Simulation summary

Formula  Symmetry  System  Method  Remark  Result
Cu2ZrF8  I222  (011) surface, ending in F over CuF  DFT-r2SCAN  -  filled surface states above valence top 1.03 eV; tensile surface stress averaged over directions -0.1 N/m
Na2CdCl4(110)  Pbam, #55  Na termination above Cl  DFT-r2SCAN  -  filled surface states above valence top 0.35 eV; tensile surface stress averaged over directions -0.3 N/m
Tb4N2Se3(31-2)  C2/m, #12  N termination above Tb4Se3  DFT-r2SCAN  4f levels left out  filled surface states above valence top 0.11 eV; tensile surface stress averaged over directions 0.8 N/m
Li3TaO4  P2/c  (11-1) surface, ending in Li2O over LiO, 2 O, LiTa, 2 O, Ta and LiO  DFT-r2SCAN  -  filled surface states above valence top 0.20 eV; tensile surface stress averaged over directions 1.1 N/m
Ba2LuSbO6  Fm-3m  (110) surface, ending in 2 O over Ba2LuSbO2  DFT-r2SCAN  -  filled surface states above valence top 0.67 eV; empty surface states below conduction bottom 1.12 eV; tensile surface stress averaged over directions -0.2 N/m
wurtzite-derived Zn2PN3(110)  -  half a plane of Zn termination above N  DFT-r2SCAN  -  filled surface states above valence top 0.25 eV; empty surface states below conduction bottom 0.60 eV; tensile surface stress averaged over directions 0.0 N/m
LiSrBO3(10-1)  P21/c, #14  LiO termination above O  DFT-r2SCAN  -  filled surface states above valence top 0.18 eV; empty surface states below conduction bottom 0.69 eV; tensile surface stress averaged over directions 0.2 N/m
6H-Ba4Ta2O9(10-10)  P63/m, #176  2 Ba (out of Ba2Ta2) termination above 2 O, O, O, 2 Ta (out of Ba2Ta2) and 2 O  DFT-r2SCAN  -  filled surface states above valence top 0.42 eV; tensile surface stress averaged over directions 0.8 N/m
Bi3NbO7(010)  C2221, #20  O (out of 4 O) termination above 2 Bi, 3 O (out of 4 O) and 2 O  DFT-r2SCAN  -  filled surface states above valence top 0.19 eV; tensile surface stress averaged over directions 0.3 N/m
Cs2MnBr4(001)  Pnma, #62  Cs termination above 2 Br  r2SCAN+U+rVV10  -  filled surface states above valence top 0.19 eV; tensile surface stress averaged over directions 0.1 N/m
karrooite (MgTi2O5)  -  (100) facet, MgTi2O5 termination above MgTi2O5  DFT-r2SCAN  -  filled surface states above valence top 0.48 eV; tensile surface stress averaged over directions 2.1 N/m
Ba3Hf2TiO9(10-12)  P-3m1, #164  half a plane of O termination above Ba3Hf2TiO3  DFT-r2SCAN  -  filled surface states above valence top 0.20 eV; tensile surface stress averaged over directions 0.0 N/m
BiTa3O9  P21/m  (10-1) surface, ending in Bi over 2 O  DFT-r2SCAN  -  filled surface states above valence top 0.18 eV; tensile surface stress averaged over directions 1.2 N/m
Rh2O3(II)-type Fe2O3(100)  Pbcn, #60  O termination above Fe  r2SCAN+U  -  filled surface states above valence top 0.26 eV; tensile surface stress averaged over directions -1.1 N/m
K2In2B2P4O16(OH)2(120)  P-1, #2  O termination above O and O  DFT-r2SCAN  -  filled surface states above valence top 1.15 eV; empty surface states below conduction bottom 0.27 eV; tensile surface stress averaged over directions 0.8 N/m
Ca2HfO4(110)  Pbam, #55  Ca termination above O  DFT-r2SCAN  -  filled surface states above valence top 0.13 eV; empty surface states below conduction bottom 1.56 eV; tensile surface stress averaged over directions -0.4 N/m